Simulation summary

Crystal; Space group; Functional; Result
Ac2 I1 Os2; P-6m2, hexagonal; r²SCAN+rVV10; average volume per atom 31 Å³/atom
Ba3 N1 Pt1; Cmcm, orthorhombic; r²SCAN; ΔHf -0.6 eV per atom